| crystal | space group | functional | remark | formation energy [eV/atom] |
|---|---|---|---|---|
| Pt2CuZn | P4/mmm, #123 | HSE06 | - | -0.48 |
| Na2Ga2SeTe3 | C2 | r²SCAN | - | -0.79 |
| Nb2TaMo3 | P4mm, #99 | LDA | doubtful: it includes the strain energy of another functional's geometry | -0.13 |
| MoVS4 | P-6m2, #187 | LDA | doubtful: it includes the strain energy of another functional's geometry | -1.07 |
| SnPt2S2Se4 | C2, #5 | HSE06+D3(BJ) | - | -0.49 |
| Cu3P2 | P-4m2, #115 | MACE-MPA-0 (machine-learned potential) | - | 0.11 |
| CrAu3 | Pm-3m, #221 | PBEsol | not the ground state | 0.11 |
| Mn3Ge | Fm-3m | r2SCAN+rVV10 | - | 0.02 |
| W2Ru2CN | Imm2 | r²SCAN | - | 0.16 |
| AgAsO3 | C2/m, #12 | BEEF-vdW | - | -0.87 |
| FrPtH2 | Cmcm, #63 | r²SCAN | - | -0.34 |
| CsRbCaFI3 | Imm2, #44 | MS-B86bl | - | -2.03 |
| MgTl2SiSe4 | I-42m | r²SCAN | - | -0.79 |
| Ga4PAsSb2 | Pmm2, #25 | r²SCAN | - | -0.31 |
| Ga2BiPO8 | Cmmm | LDA | - | -1.70 |
| Nb3VC2Si2 | Pm | HSE06 | - | -0.57 |
| SrRhGe2Si | I4mm, #107 | PBEsol | - | -0.63 |
| ordered Mg0.75Hg0.25O | P-6m2, #187 | HSE06 | - | -1.99 |
| TiPdGe | F-43m | PBEsol | - | -0.67 |
| RuW2C2N | Amm2, #38 | PET-OMAD-S (machine-learned potential) | - | -0.03 |
| CsK3Au2P2 | Pm, #6 | r²SCAN | - | -0.58 |
| ScZn2SbSO5 | P1, #1 | MACE-MPA-0+D3(BJ) (machine-learned potential) | - | -1.90 |
| HfTiSi4C6 | Cm | r²SCAN | - | -0.22 |
| Ag3InGa2O6 | C2/m, #12 | HSE06 | - | -1.20 |
| MgGe2 | R-3m, #166 | SevenNet-0 (machine-learned potential) | - | -0.05 |
| TaNb3CN | Cm | r2SCAN+SOC | doubtful: it includes the strain energy of another functional's geometry | -0.70 |
| CsAuHgTe2 | Cmme, #67 | LDA | - | -0.43 |
| PbAsO2I | Cmcm, #63 | r²SCAN | - | -1.11 |
| FeRhF6 | R-3, #148 | r2SCAN-L | doubtful: it includes the strain energy of another functional's geometry | -2.02 |
| La4Ti2MgZnN2 | I4/mmm, #139 | HSE06 | - | -0.76 |
| V2MoCu | Fm-3m, #225 | r²SCAN | - | 0.10 |
| SrMg2SnSi | I4mm, #107 | PBEsol | - | -0.40 |